Q: What does MACE-MPA-0 (machine-learned potential) give for Mg3CdBeSeTe4 in Cm?
A: The average volume per atom is 30.9 Å³ per atom.